[MACE-MPA-0 (machine-learned potential)] barium tin titanium oxide (Ba2SnTiO6) in Fm-3m, at 3 GPa: shear modulus (VRH average) = 100.3 GPa, Hill Young's modulus E_H = 249.3 GPa, stiffness matrix element C11 = 285.4 GPa, stiffness matrix element C12 = 98.95 GPa, stiffness matrix element C44 = 105.4 GPa
[EAM (force field)] CoCu intermetallic in I4_1/amd: shear modulus (VRH average) = 61.66 GPa, Hill Young's modulus E_H = 161.9 GPa, stiffness matrix element C11 = 185.8 GPa, stiffness matrix element C12 = 121.0 GPa, stiffness matrix element C13 = 124.8 GPa, stiffness matrix element C33 = 188.5 GPa
[SevenNet-0 (machine-learned potential)] Li3PO4 in I4/mmm: shear modulus (VRH average) = 81.55 GPa, Hill Young's modulus E_H = 190.1 GPa, stiffness matrix element C11 = 252.3 GPa, stiffness matrix element C12 = 62.53 GPa, stiffness matrix element C13 = 56.19 GPa, stiffness matrix element C33 = 94.45 GPa
[PET-OMAD-S (machine-learned potential)] GeSi2C2Sn in P3m1: shear modulus (VRH average) = 63.49 GPa, Hill Young's modulus E_H = 162.0 GPa, stiffness matrix element C11 = 198.3 GPa, stiffness matrix element C12 = 78.03 GPa, stiffness matrix element C13 = 66.80 GPa, stiffness matrix element C33 = 272.6 GPa